{"formula": "Ca2PdAl3", "sg": "R-3m", "xc": "DFT-HSE06", "D(E) averaged from about 0.4 eV below to about 0.4 eV above EF [states/eV per atom]": 0.395}
{"formula": "niobium gallium carbide MAX phase", "case": "Cl replacing C, 1 in 8", "xc": "TM", "D(E) averaged from about 0.4 eV below to about 0.4 eV above EF [states/eV per atom]": 0.475}
{"formula": "CaRhSiN", "sg": "P4/nmm, No. 129", "xc": "DFT-HSE06", "D(E) averaged from about 0.4 eV below to about 0.4 eV above EF [states/eV per atom]": 0.137}
{"formula": "Nb₂WVS₈", "sg": "Pmm2, No. 25", "xc": "r2SCAN+D3(BJ)", "remark": "doubtful: a missing or small moment may come from starting with too little spin, or none", "D(E) averaged from about 0.4 eV below to about 0.4 eV above EF [states/eV per atom]": 0.560}
{"formula": "ZrNi2Si2", "sg": "I4/mmm", "case": "Ga substituting for Si, 10% Ga", "xc": "DFT-HSE06", "D(E) averaged from about 0.4 eV below to about 0.4 eV above EF [states/eV per atom]": 0.407}
{"formula": "TiIrGa₅", "sg": "P4/mmm, No. 123", "case": "Li replacing Ga (11-fold site), 1 in 20", "xc": "DFT-r2SCAN", "remark": "doubtful: the cells may differ in a second way, such as a distortion that only some of them made, so their differences needn't come from the stated change", "D(E) averaged from about 0.4 eV below to about 0.4 eV above EF [states/eV per atom]": 0.339}
{"formula": "Ba₂SrGe₆", "sg": "Immm, No. 71", "case": "Ta replacing Sr, 1 in 4", "xc": "DFT-r2SCAN", "D(E) averaged from about 0.4 eV below to about 0.4 eV above EF [states/eV per atom]": 0.254}
{"formula": "MgAlB₄", "sg": "P6/mmm, No. 191", "xc": "DFT-r2SCAN", "D(E) averaged from about 0.4 eV below to about 0.4 eV above EF [states/eV per atom]": 0.109}
{"formula": "Ag₂Sn", "sg": "C2/m, No. 12", "case": "Si replacing Sn, 1 in 12", "xc": "DFT (LDA)", "D(E) averaged from about 0.4 eV below to about 0.4 eV above EF [states/eV per atom]": 0.328}
{"formula": "MgNiIn₅", "sg": "P4/mmm, No. 123", "case": "Ca replacing Mg, 1 in 4", "xc": "r2SCAN+SOC", "D(E) averaged from about 0.4 eV below to about 0.4 eV above EF [states/eV per atom]": 0.400}
{"formula": "Ca6FeN5", "sg": "P63/mcm", "case": "neutral N interstitial, 24-atom cell", "xc": "AM05", "D(E) averaged from about 0.4 eV below to about 0.4 eV above EF [states/eV per atom]": 0.309, "near-EF spin polarization [%]": -6.95, "net μ_spin per cell [μ_B]": 4.227, "largest on-site spin moment [μ_B]": 1.794}
{"formula": "Hf₂BN", "sg": "Cmcm, No. 63", "case": "neutral Hf vacancy (7-fold site), 32-atom cell", "xc": "DFT (LDA)", "D(E) averaged from about 0.4 eV below to about 0.4 eV above EF [states/eV per atom]": 0.294}
{"formula": "Hf₅Zn₃", "sg": "P4/mmm, No. 123", "case": "neutral Zn vacancy (8-fold site), 32-atom cell", "xc": "MS-B86bl", "D(E) averaged from about 0.4 eV below to about 0.4 eV above EF [states/eV per atom]": 0.667}
{"formula": "Zr₄In₂AlGa", "sg": "P4/mmm, No. 123", "xc": "WC", "D(E) averaged from about 0.4 eV below to about 0.4 eV above EF [states/eV per atom]": 0.636}
{"formula": "NbWMoS₆", "sg": "P3m1, No. 156", "xc": "r2SCAN+D3(BJ)", "D(E) averaged from about 0.4 eV below to about 0.4 eV above EF [states/eV per atom]": 0.250}
{"formula": "BaCu₂Si", "sg": "Pmmn, No. 59", "case": "neutral Cu self-interstitial, 32-atom cell", "xc": "r2SCAN+D3(BJ)+SOC", "D(E) averaged from about 0.4 eV below to about 0.4 eV above EF [states/eV per atom]": 0.398}
{"formula": "HfNiCuIn", "sg": "P3̄m1, No. 164", "case": "Nb replacing Hf, 1 in 8", "xc": "DFT-HSE06", "D(E) averaged from about 0.4 eV below to about 0.4 eV above EF [states/eV per atom]": 0.384}
{"formula": "TaWSe₃Te", "sg": "P6̄m2, No. 187", "case": "neutral Se vacancy (site 3 of 3), 36-atom cell", "xc": "DFT-HSE06", "D(E) averaged from about 0.4 eV below to about 0.4 eV above EF [states/eV per atom]": 0.323}
{"formula": "HfZr₇N₈", "sg": "P6̄m2, No. 187", "case": "C replacing N (site 2 of 4), 12.5% C", "xc": "BLYP", "D(E) averaged from about 0.4 eV below to about 0.4 eV above EF [states/eV per atom]": 0.272}
{"formula": "PdAu", "sg": "R3̄m, No. 166", "xc": "DFT (LDA)", "D(E) averaged from about 0.4 eV below to about 0.4 eV above EF [states/eV per atom]": 0.770}
{"formula": "VNi₆Si", "sg": "P4/mmm, No. 123", "case": "Pt replacing Ni (next to 8 Ni and 4 Si), 16.7% Pt", "xc": "HSE12s", "remark": "doubtful: the average over energy may be far from the value at the Fermi level itself, and can even change the other way", "D(E) averaged from about 0.4 eV below to about 0.4 eV above EF [states/eV per atom]": 0.525}
{"formula": "Sr2Au3AgGa4", "sg": "P-4m2", "case": "neutral Au vacancy (5-fold site), 30-atom cell", "xc": "DFT-HSE06", "D(E) averaged from about 0.4 eV below to about 0.4 eV above EF [states/eV per atom]": 0.385}
{"formula": "MgFeBi2O6", "sg": "R3", "xc": "DFT-r2SCAN", "D(E) averaged from about 0.4 eV below to about 0.4 eV above EF [states/eV per atom]": 0.228, "near-EF spin polarization [%]": 98.66, "largest on-site spin moment [μ_B]": 3.348}
{"formula": "MnRuBi₂P₂", "sg": "Pm, No. 6", "xc": "DFT-HSE06", "D(E) averaged from about 0.4 eV below to about 0.4 eV above EF [states/eV per atom]": 0.206, "near-EF spin polarization [%]": 47.55, "largest on-site spin moment [μ_B]": 3.802}